DFT results

formula	symmetry	case	method	remark	result
NbC	Fm-3m	Ga migration by the vacancy mechanism, on C's site, paired with a vacancy of C	PBEsol on r2SCAN geometries	not checked against measurements; the ideal crystal is unstable in this method; activation energies built on it missed their lab check	E_m (3D) 2.82 eV; maximum saddle-point energy of the dopant-moving jumps, with the lowest dopant–vacancy pair as zero 2.82 eV
amorphous GeSe2	-	one NH3 molecule	r2SCAN on r2SCAN+rVV10 geometries	not checked against measurements; a learned potential made the glass; in some cells a lower path may be missing, or counted from a lower form of the glass, or the top is approximate, as no saddle converged, or one of the path's saddles is unconfirmed, so the barrier may be too low	energy barrier for diffusion along the easiest path through the glass (highest point minus lowest-energy site, median of 5 supercells) 0.98 eV
a-InGaZnO4	-	Ga atom (neighbours O at 1.79, 1.83, 1.85 and 1.89 Å; nearest metal Ga at 2.90 Å; 4.58 Å from the defect) at an O vacancy holding one H (charge 0; as H on metal; the missing O was bonded to 1 Ga and 2 Zn; nearest metals Zn at 1.8 Å, Ga at 1.9 Å, Zn at 2.0 Å, Zn at 2.7 Å and Zn at 3.3 Å)	HSE06 on r2SCAN geometries	not checked against measurements; a learned potential made the glass; it may ionize in a larger cell; this method's Ga and In couplings were 30 to 70% too small in two measured radicals; the isotropic part lacks core polarization; this form is never the stable one in HSE06	isotropic ⁶⁹Ga hyperfine interaction A_iso 125 MHz; ⁶⁹Ga hyperfine tensor eigenvalue closest to zero 121 MHz; ⁶⁹Ga hyperfine principal value (intermediate in magnitude) 121 MHz; largest-magnitude principal component of the gallium-69 hyperfine interaction 132 MHz
hexagonal boron nitride	-	C atom occupying a B lattice site, net magnetization 1 μB (q = 0), 0 μB (q = -1)	DD-r2SCAN	-	(-1/0) defect level above the top of the valence band 6.12 eV; (-1/0) defect level below the bottom of the conduction band 0.62 eV
Mo(110) (clean)	-	band of the rock of NH2 bonded to Mo and N (mixed with the twist of NH2 bonded to Mo and N; bend of NH bonded to two Mo and N; one mode per cell) at the reacting site after the step N2H4 → NHNH2* + H* (N2H4 dissociates at a bond to H), computational cell 1.1 nm² in area	DFT (PBEsol)	not checked against measurements; the product may have lower forms	surface-normal component of the infrared intensity per cell 0.0 km/mol
reduction half-reaction of [VOF4(H2O)]⁻ in aqueous solution, [VOF4(H2O)]⁻ + H⁺ + e⁻ → [VF4(OH)(H2O)]⁻	-	-	ωB97M-V/C-PCM//B3LYP-D4 with no outer waters	the same calculation in ωB97M-V/SMD missed its lab check	E° vs SHE 0.73 V
a-GaZnO (Ga:Zn = 5:1)	-	O atom (bonded to 2 Ga and 1 Zn at 1.82 to 2.00 Å) (the higher in coupling of 2 such), no defects, quench #8	r2SCAN with semicore states	such values missed their lab check; a learned potential made the glass	¹⁷O quadrupole coupling constant (C_Q) 5.70 MHz
gaseous Rh(CH3O)2Cl	-	-	ωB97M-V//ωB97X-D3(BJ)	-	ground-state spin multiplicity (2S+1) 1
SiO2 on 4H-SiC(0001) and (000-1)	-	C atom (bonded to 1 H at 1.09 Å and 3 Si at 1.99 to 2.01 Å; 3.7 Å from the defect's centre; 0.5 Å into the amorphous SiO2 from the interface at the Si face (0001) of 4H-SiC) at an O vacancy (charge 0; 2.7 Å into the amorphous SiO2 from the interface at the Si face (0001) of 4H-SiC) in a stack	PBEsol ΔSCF on HSE06 geometries	atoms' shifts narrowly missed their lab check; one small model of the interface; includes this model's interface dipole	C 1s CLS vs. the mean BE inside defect-free 4H-SiC 0.36 eV; initial-state component of the C 1s binding-energy shift, referenced to the average peak position inside pristine 4H-SiC 0.56 eV; screening term in ΔE_B(C 1s), with the mean line inside the defect-free 4H-SiC taken as zero -0.20 eV
ruthenium	P6₃/mmc	interstitial H paired with Cl sitting off-centre in the Ru vacancy, 96-site cell, pair separation 3.47 Å, no common host neighbours, Cl with 3 and H with 6 Ru neighbours	r2SCAN meta-GGA	not checked against measurements; may include binding to the vacancy beside Cl	E_bind (> 0 attractive, < 0 repulsive) 0.067 eV
gas-phase conversion of SiF2(CH3)2 to SiF3CH3 via protonolysis by HF with release of CH4	-	-	ωB97M-V//ωB97X-D3(BJ)	this method missed its lab check on activation energies	ΔH‡(298 K) relative to separated reactants on the singlet surface 130.2 kJ/mol
interstitial H in amorphous In-Hf-Zn oxide (In:Hf:Zn = 3:1:2)	-	mean over sites	r2SCAN meta-GGA	a learned potential made the glass; not checked against measurements	lowest single-hop oxygen-to-oxygen proton migration barrier, charge +1 0.65 eV
amorphous In-Ga oxide (In:Ga = 3:1)	-	O atom (bonded to 3 In; 2.71 Å from the defect) at an O vacancy (charge 0; the missing O was bonded to 4 In; nearest metals In at 1.7 Å, In at 2.2 Å, In at 2.4 Å, In at 2.8 Å and In at 3.3 Å)	r2SCAN meta-GGA	not checked against measurements; a learned potential made the glass; it may ionize in a larger cell; with the core hole its sign may differ	O 1s BE shift (initial state only) vs. mean O BE of the defect-free film -0.26 eV; O 1s binding energy shift in the initial-state approximation, relative to the same atom without the defect 0.19 eV
(CH3)2NNH2 on Rh(111) in the presence of preadsorbed EtCp (1.9 ligands/nm²)	-	slab area 1.57 × 10⁻¹⁴ cm² per cell	RPBE//rev-vdW-DF2	the same calculation in rev-vdW-DF2 missed its lab check on clean surfaces; the clean surface's cell may differ in width	change in adsorption energy relative to the clean surface (positive = weaker binding) 0.37 eV
gaseous Sn(S2CNEt2)4	-	from the crystal with space group C2/c, 2 formula units per primitive cell	rev-vdW-DF2	-	dipole moment μ 3.94 D; lowest harmonic frequency ω_min 13 cm^-1; average Sn–S bond length 2.579 Å
aqueous [Hg(C3H3O4)(H2O)4]⁺	-	trigonal bipyramidal, singlet, ligand bound by 1 carboxyl O, protonated at carboxyl O; ligand, in any protonation state: malonate	ωB97M-V/SMD//B3LYP-D4 with 12 explicit outer waters	-	total IAO charge on the outer water molecules 0.27 e
zinc-blende AlAs	F-43m	O on As's site, net spin 1 μB at charge 0 and 0 μB at charge -1	HISS	one vibration describes it poorly; such values missed their lab check	mean number of phonons emitted (Huang–Rhys factor) on relaxing in charge state 0 from the charge -1 geometry 62; effective phonon frequency ħΩ for charge state 0 in the 0/-1 configuration coordinate diagram 17 meV; mean number of phonons emitted (Huang–Rhys factor) on relaxing in charge state -1 from the charge 0 geometry 29; effective phonon frequency ħΩ for charge state -1 in the 0/-1 configuration coordinate diagram 24 meV; free-to-bound emission linewidth at 0 K (hole capture in charge state -1) 0.27 eV
zinc telluride	-	F atom occupying a Te lattice site, q = +1, F relaxed off-site, no electron–phonon scattering, defect density 1e20 cm⁻³	PBEsol (partly with r2SCAN force constants) + T-matrix and Boltzmann transport	the same calculation in r2SCAN missed its lab check on dopants that give free carriers; the defect's scattering is probably a little low	κ_ph at T = 200 K 8.74 W/m·K; κ_ph at T = 400 K 5.64 W/m·K; κ_ph at T = 600 K 4.19 W/m·K
a-InZnO (In:Zn = 2:1)	-	O atom (bonded to 2 In and 2 Zn; 3.89 Å from the defect) at an O vacancy (charge 0; the missing O was bonded to 3 In and 1 Zn; nearest metals In at 1.6 Å, In at 2.1 Å, In at 2.4 Å, Zn at 2.7 Å and In at 3.7 Å)	HSE06 on r2SCAN geometries	such values missed their lab check; a learned potential made the glass; it may ionize in a larger cell	¹⁷O quadrupole coupling constant (C_Q) -1.10 MHz
the gas-phase ligand exchange Pt(acac)2 + SiH(CH3)3 → PtH(acac) + Si(CH3)3(OC(CH3)(CHC(CH3)(O)))	-	acac: acetylacetonate	ωB97M-V//ωB97X-D3(BJ)	-	Eckart-barrier tunneling enhancement factor at the highest saddle point at 100 °C 1; Eckart-barrier tunneling enhancement factor at the highest saddle point at 200 °C 1; Eckart-barrier tunneling enhancement factor at the highest saddle point at 300 °C 1; Eckart-barrier tunneling enhancement factor at the highest saddle point at 400 °C 1
HfO2 (amorphous, surface OH: 6.7 nm⁻²)	-	band of the O-H stretch of weakly hydrogen-bonded OH bonded to two Hf (one mode per cell) at the reacting site after the step O-H* + SiMe3(NMe2) → O-SiMe3* + HNMe2, computational cell 1.2 nm² in area	rev-vdW-DF2	not checked against measurements; one small patch, and a learned potential made the glass; the product may have lower forms	surface-normal component of the infrared intensity per cell 110 km/mol
4H-silicon carbide	-	defect pair of a Sc atom occupying a Si lattice site and a Sc atom occupying a Si lattice site, 4H polytype, charge -1, spin 1/2, on the quasi-cubic site of Si and the quasi-cubic site of Si, about C1 symmetry, nucleus: Si with 4 C at 1.81 to 1.89 Å, 1.81 Å from the atom with the most spin, mean of 2 alike	HSE06 hybrid DFT	the isotropic part lacks core polarization	smallest-magnitude principal value of the ²⁹Si hyperfine tensor 28.6 MHz; ²⁹Si hyperfine parameter A_2 (principal values ordered by magnitude) 29.2 MHz; ²⁹Si principal hyperfine coupling constant of largest magnitude 30.2 MHz
Ag in the symmetric tilt Σ3(112)/[1-10] GB of fcc Ir	-	area per solute atom of 0.72 nm²	r2SCAN meta-GGA	not checked against measurements	E(solute at its most stable site on either fracture surface) − E(solute on a substitutional site in bulk Ir) -2.06 eV
amorphous 5:1:6 indium-gallium-zinc oxide	-	Zn atom (bonded to 5 O; 3.66 Å from the defect) at an O vacancy holding one H (charge +1; as H on metal; the missing O was bonded to 2 In and 2 Zn; nearest metals In at 1.8 Å, In at 2.1 Å, Zn at 2.4 Å, Zn at 2.7 Å and Zn at 2.9 Å)	r2SCAN meta-GGA	such values missed their lab check; a learned potential made the glass; includes a lasting rearrangement of the glass	⁶⁷Zn C_Q -12.4 MHz; quadrupole asymmetry parameter η 0.79